Calculated properties

- baddeleyite-type hafnium dioxide, Y_Hf–Ti_Hf complex, charge 0, spin 1/2, about C1 symmetry, nucleus: O with 3 Hf at 2.16 to 2.19 Å and 1 O at 2.26 Å, with the most spin: DD-PBE0 on HSE06 geometries (remark: a lower, rearranged state exists) isotropic ¹⁷O hyperfine constant A_iso -53.9 MHz, anisotropic part b of the ¹⁷O hyperfine interaction (A∥ = a_iso + 2b) -103 MHz, nuclear quadrupole coupling constant of ¹⁷O -10.5 MHz, Voronoi spin population of the atom 0.648 electrons
- amorphous In-Zn-O with In:Zn = 5:1, O atom (bonded to 2 In and 1 Zn at 1.90 to 2.10 Å), defect-free quenched configuration #7: HSE06 on r2SCAN geometries (remark: such values missed their lab check; a learned potential made the glass) C_Q (e²qQ/h) of ¹⁷O 6.09 MHz
- gaseous LaCp2H, name: bis(cyclopentadienyl)hydridolanthanum: G0W0@ωB97X-D3(BJ)//ωB97X-D3(BJ) (remark: not checked against measurements) binding energy of the occupied level numbered 1 from the HOMO, degenerate sets counted once 8.0 eV, binding energy of the occupied level numbered 2 from the HOMO, degenerate sets counted once 8.5 eV, binding energy of the occupied level numbered 3 from the HOMO, degenerate sets counted once 8.8 eV, binding energy of the occupied level numbered 4 from the HOMO, degenerate sets counted once 12.2 eV, binding energy of the occupied level numbered 5 from the HOMO, degenerate sets counted once 12.9 eV, binding energy of the occupied level numbered 6 from the HOMO, degenerate sets counted once 13.1 eV
- carbon in Fd-3m, interstitial hydrogen atom at a 30° Shockley partial dislocation, Burgers vector 1/6⟨112⟩, line along ⟨110⟩, glide plane (111), core structure: glide set, with its core atoms paired along the line, one defect per 10.1 Å of line: DFT-r2SCAN (remark: not checked against measurements) Fermi level above the bulk VBM at which the defect at the core changes between charge states +1 and 0 0.41 eV, Fermi level above the bulk VBM at which the defect at the core changes between charge states 0 and -1 2.66 eV, bulk defect level (+1/0) above E_v 1.00 eV, bulk defect level (0/-1) above E_v 3.39 eV
- rhombohedral Bi2Te3, Ir on Bi's site, with the pure elements as reservoirs: rev-vdW-DF2 with HSE06 band edges (remark: not checked against measurements) defect formation energy at mid-gap 1.07 eV, ground-state defect charge for E_F − E_V = E_g/2 0.00 e
- FeCl2(10-14), reaction Fe(en)* + 2 Cl* → Fe vacancy + FeCl2(en)(g) (en = ethylenediamine) at a top Fe atom (originally bonded to 5 Cl), 1.50 nm² cell: RPBE//r2SCAN+rVV10 (remark: not checked against measurements; includes a rearrangement of the surface; its electronic state is in doubt; the vacancy's form may be peculiar to r2SCAN+rVV10) desorption energy of the volatile etch product -0.52 eV
- polar orthorhombic (Pca21) HfO2 with Al on 6.25% of the cation sites and V on 6.25% of the cation sites, no applied stress, one quasirandom Hf28Al2V2O64 supercell, single-domain homogeneous reversal by way of the T phase (P4_2/nmc): HSE06 on r2SCAN+rVV10 geometries (remark: not checked against measurements; the tetragonal structure is distorted) switching barrier E_b 21.2 meV per formula unit
- single Ta atom adsorbed at an A-type, square-microfaceted step of Cu(111): transition-state theory on RPBE with r2SCAN+rVV10's prefactor (remark: the same calculation in r2SCAN+rVV10 missed its lab check on barriers; the adatom is metastable, as it's lower once it enters or rearranges the surface; functionals disagree on its spin) rate constant k(25 °C) per path for hops along the step's lower edge 6.5e+06 s⁻¹, rate constant k(100 °C) per path for hops along the step's lower edge 8.4e+07 s⁻¹, rate constant k(250 °C) per path for hops along the step's lower edge 1.6e+09 s⁻¹, rate constant k(400 °C) per path for hops along the step's lower edge 7.8e+09 s⁻¹
- otherwise H-covered Si(001)-2×1, band of the Ge-N stretch of NH2 bonded to Ge (mixed with the wag of NH2 bonded to Ge; one mode per cell) at the reacting site after the step NH3(g) → NH2* + H* (at the two atoms of one dimer (bare Ge and bare Ge)), 2.4 nm² cell: DFT-PBEsol (remark: the product may have lower forms) harmonic vibrational frequency 655 cm-1
- gas-phase ligand exchange Co(tmeda)Cl2 + AlI3 → Co(tmeda)ClI + AlClI2, tmeda: tetramethylethylenediamine: PW6B95-D3(BJ)//ωB97X-D3(BJ) (remark: not checked against measurements) ΔH_r(T = 298 K) -23.8 kJ/mol
- bixbyite yttrium(III) oxide, H_i–N_O complex, charge +1, spin 1/2, about C1 symmetry, nucleus: Y with 5 O at 2.19 to 2.34 Å, 1 N at 2.40 Å and 1 H at 2.66 Å, 2.4 Å from the atom with the most spin: DD-PBE0 on HSE06 geometries (remark: this charge is never the stable one) Voronoi spin population of the atom -0.001 electrons
- non-crystalline As2Se3, reaction As-Se + H2 → As-H + H-Se of one molecule with one As-Se bond, single 2.67 Å bond picked for low TS energy, attacked As 3-fold coordinated by Se, leaving Se 2-fold coordinated by As, bond angle at that Se 108°: rev-vdW-DF2 on r2SCAN+rVV10 geometries (remark: not checked against measurements; a learned potential made the glass) energy of the molecular precursor state relative to the gas-phase molecule plus the empty glass 0.33 eV